Compound; Symmetry; Case; Method; Remark; Result
monoclinic AuO₆Sb₃; P2/m; -; PBEsol; doubtful: the gap is so narrow that the bands may be inverted; directionally averaged hole effective mass (harmonic mean) 1.691 m_e
Fe6C3N2; R-3m; on the lattice of Al6C3N2; MACE-MPA-0 (machine-learned potential); -; B0 93 GPa
In5Ga3Se8; Pm; on the lattice of In5Ga3S8; r²SCANh; -; computed Eg^dir 1.866 eV
monoclinic Nb₂V₉; C2/m; -; SCAN; -; DOS near EF (about ±0.4 eV) 1.554 states/eV per atom
orthorhombic HgPb₂S₄Sn; Pmm2; -; HSE06; -; computed band gap 0.00 eV
Mg2AgAl; P63/mmc; -; TPSS; -; computed band gap 0.00 eV
orthorhombic CdFe₂O₄; Imma; on the lattice of MgFe2O4; PBEsol; -; "DOS near EF (about ±0.4 eV) 0.302 states/eV per atom; DOS spin polarization near EF 25.02 %; G_VRH 42.91 GPa; isotropic Young's modulus in the Voigt–Reuss–Hill (VRH) scheme 121.3 GPa; largest atomic spin magnetic moment 3.212 Bohr magnetons; polycrystalline Poisson's ratio ν (Hill average) 0.413"
monoclinic C₂₈H₂₀N₂O₂S₂; P2₁/c; at 0.5 GPa; SOGGA; -; computed band gap 1.15 eV
VWZr2C4; R-3m; -; MACE-MPA-0 (machine-learned potential); -; "G_VRH 170.8 GPa; isotropic Young's modulus in the Voigt–Reuss–Hill (VRH) scheme 432.6 GPa; C11 508.8 GPa; C12 173.2 GPa; C13 228.1 GPa; C33 506.9 GPa"
c-Hf₃N₄; -; +2.4% uniaxial strain along [111]; HSE06; doubtful; energy difference ΔE with respect to the unstrained lattice 5.302 meV atom⁻¹
AuSnBi; Cm; -; PET-OMat-S (machine-learned potential); doubtful; frequency of the lowest Γ-point optical mode (negative values denote imaginary frequencies) 83.69 cm-1
tetragonal Bi₂Pb₉Sn; P4/mmm; -; r²SCAN; -; computed band gap 0.00 eV